Calculated properties

| Formula | Method | Remark | Closest Al(ads)–Rh(surf) contact [angstrom] | Shortest bond from adsorbate Al to surface Al [angstrom] | Closest C(ads)–Rh(surf) contact [angstrom] | Closest Cl(ads)–Al(surf) contact [angstrom] | Closest H(ads)–Rh(surf) contact [angstrom] | Largest Al-C bond length inside the adsorbate [angstrom] |
|---|---|---|---|---|---|---|---|---|
| AlH(CH3)2Cl adsorbed on Al/Rh-terminated RhAl(110) | rev-vdW-DF2 | a bond is so stretched that an adsorbate may be little more than its pieces; some starts fell apart, so it may be short-lived | 2.55 | 2.89 | 2.25 | 2.51 | 1.64 | 2.38 |